Calculated properties

HISS gives a 2D slab of hexagonal YHBrI in No. 186 (4 layers) a calculated electronic band gap of 4.24 eV.